DFT results

| Compound | Space group | Case | Method | E_vac − E_VBM [eV] | expt. |
|---|---|---|---|---|---|
| chalcopyrite CuInS2 | I-42d | (110) surface, 3.9 Å film | PBEsol | 5.42 | CuInS2 (I-42d): ionisation energy = 5.05 eV |
| zinc-blende SiGe | F-43m | (110) surface, 7.9 Å film, hydrogen-capped | BLYP | 4.50 | - |
| InGaAl2N4 | P3m1 | (11-20) surface, 4.9 Å film | LDA | 5.55 | - |
| monoclinic Sc2AlN3 | C2/m, monoclinic | (001) surface plane, film thickness 5.9 Å | r2SCAN | 3.44 | - |
| tetragonal ordered ZnSe0.8Te0.2 | I-4m2, tetragonal | (100) surface plane, film thickness 6.2 Å | LDA | 5.50 | - |
| trigonal ordered Ge0.5SiSn0.5C | P3m1, trigonal | (11-20) surface plane, film thickness 3.5 Å | PBEsol | 4.75 | - |
| monoclinic ordered In0.75Al0.25P | Cm, monoclinic | (010) surface plane, film thickness 4.1 Å | HSE06@PBE | 5.99 | - |
| monoclinic InSe | - | 2D form, 2-layer slab | PBE+D3(BJ) | 5.46 | - |